When MgCu<sub>2</sub>SiSTe<sub>3</sub> [Cm] is calculated with GGA-PBEsol, the average bond length from Cu to its 4 closest atoms is 2.487 angstrom.